Computed values

Compound & Symmetry & System & Method & Remark & Result & observed \\
\hline
Nb-Bi compound Nb$_5$Bi & Cmmm, No. 65 & - & PBEsol & - & lowest optical phonon frequency at Γ (imaginary shown as negative) 71.56 1/cm & - \\
BaScCuSe3 & P21/m & - & r2SCAN & - & V/N 25.2 Å³ per atom & - \\
Ag-Al compound AgAl & Fd-3m, No. 227 & (001) slab, 10.0 Å film & PET-OMat-S (machine-learned potential) & - & specific surface energy 0.93 J m-2 & - \\
hafnium zirconium tin selenide (Hf$_2$Zr$_2$SnSe$_{10}$) & P-3m1, No. 164 & neutral Zr-site vacancy, 45-atom cell, from the pure elements & r²SCAN-L & doubtful: it includes the strain energy of another functional's geometry & defect formation enthalpy ΔH$_f$ 7.58 eV & - \\
ruthenium platinum nickel germanide (Ru$_3$PtNi$_3$Ge$_4$) & P3m1, No. 156 & neutral Pt antisite on the Ni site (site 2 of 3), 33-atom cell, from the pure elements & LDA & doubtful: it includes the strain energy of another functional's geometry & defect formation enthalpy ΔH$_f$ 0.27 eV & - \\
potassium calcium tin oxide (K$_2$CaSnO$_4$) & P2/m, No. 10 & neutral K-site vacancy (site 1 of 2), 32-atom cell & LDA & doubtful: the moment doesn't fit the electron count, so bands are partly filled on this k-mesh & calculated widest band gap in the vicinity of the Fermi level 2.123 eV; calculated energy of the lowest unoccupied state relative to the highest occupied state 0.000 eV & - \\
ScTeSe$_4$ & C2/m, No. 12 & 2D form, 3 layers & LDA & doubtful: the cells may differ in a second way, such as a distortion that only some of them made, so their differences needn't come from the stated change & D(E) averaged from about 0.2 eV below to about 0.2 eV above E$_F$ 0.317 states/eV per atom & - \\
tantalum antimonide (Ta$_5$Sb$_4$) & I4/m, No. 87 & neutral Ta-site vacancy (13-fold site), 27-atom cell & r2SCAN & - & mean radial displacement of the defect's first coordination shell (positive outward) -0.017 Å; max. displacement of host atoms 0.208 Å & - \\
famatinite-type Cu$_3$AsSe$_4$ & - & Ir incorporated on the Cu sublattice (site 2 of 2), 1 in 12 & r2SCAN & - & lattice constant a 5.572 Å; lattice parameter c 11.20 Å; mean dopant–neighbour distance over the 4 closest atoms 2.353 Å; change in average atomic volume 1.472 % & - \\
Au-Al compound AuAl$_8$ & I4/mmm, No. 139 & (001) slab, 6.0 Å film & HSE03 & doubtful: it includes the strain energy of another functional's geometry & specific surface energy 0.97 J m-2 & - \\
Nb2WRh3Al6 & Cmmm & - & LDA & doubtful: it includes the strain energy of another functional's geometry & heat of formation -0.61 eV atom⁻¹ & - \\
zirconium titanium nickel antimonide (Zr$_2$TiNi$_4$Sb$_4$) & I-42m, No. 121 & neutral Ti antisite on the Zr site, 33-atom cell, from the pure elements & r²SCAN+rVV10 & doubtful: it includes the strain energy of another functional's geometry & defect formation enthalpy ΔH$_f$ 0.45 eV & - \\
KCrO$_2$ (potassium chromite) & P6$_3$/mmc, No. 194 & - & HSEsol & not the ground state & net spin moment 0.75 μB per atom & - \\
MgO (magnesium oxide) & P6$_3$mc, No. 186 & (11-20) slab, 4.9 Å film & PBEsol & - & calculated minimum direct band gap 2.692 eV & bulk MgO (NaCl type, Fm-3m): band gap 8.0 eV \\
Ag$_4$Cd$_2$Sn$_2$Te$_7$Se & Cm, No. 8 & far pair & GAM & doubtful: it includes the strain energy of another functional's geometry & defect–defect interaction energy (negative if attractive) -0.025 eV & - \\
Ti2Pt3Zn2 & R-3m & (0001) surface, 6.6 Å film & HSE06 & - & D(E) averaged from about 0.2 eV below to about 0.2 eV above E$_F$ 0.441 states/eV per atom & - \\
beta-lead dioxide & - & Fe incorporated on the Pb sublattice, 1 in 8 & rSCAN & doubtful: it includes the strain energy of another functional's geometry & energy of substitution 0.16 eV & - \\
Ge$_5$Si$_3$ & Amm2, No. 38 & - & r2SCAN & - & calculated widest band gap in the vicinity of the Fermi level 0.490 eV; calculated energy of the lowest unoccupied state relative to the highest occupied state 0.490 eV & - \\
Ti-Zn-Ga compound Ti$_2$ZnGa$_3$ & P2/m, No. 10 & - & PBEsol & - & V/N 14.9 Å³ per atom & - \\
Ir-Co-Al compound Ir$_2$CoAl & - & slab model of the (11-20) surface, about 8 Å thick, with Cu for the outermost Al & PBEsol & - & mean distance to the closest neighbouring atom 2.436 Å; vertical distance between the top and bottom atoms 6.577 Å; distance from a substituted site to the nearest host atom in the film 2.461 Å & - \\
Ba-Sr-Ag-Zn compound BaSrAg$_2$Zn$_2$ & P-3m1, No. 164 & - & r2SCAN & - & lattice constant a 4.636 Å; lattice parameter c 8.852 Å; D$_{calc}$ 5.759 g cm⁻³; mean distance to the closest neighbouring atom 2.942 Å; shortest interatomic contact 2.677 Å & - \\
indium gallium aluminum nitride (In$_4$Ga$_3$AlN$_8$) & Cmm2, No. 35 & - & vdW-DF3-opt1 & - & calculated widest band gap in the vicinity of the Fermi level 0.629 eV; calculated energy of the lowest unoccupied state relative to the highest occupied state 0.629 eV & - \\
Cu-Ga-Al compound Cu$_5$GaAl$_2$ & I4/mmm, No. 139 & (100) slab, 6.3 Å film & HSE06 & doubtful & D(E) averaged from about 0.2 eV below to about 0.2 eV above E$_F$ 0.273 states/eV per atom & - \\
CoWP2 & P63/mmc & Al substituting for Co, 1 in 8 & r2SCAN & - & lattice constant a 3.316 Å; lattice parameter c 11.20 Å; mean dopant–neighbour distance over the 6 closest atoms 2.386 Å; change in average atomic volume 2.008 % & - \\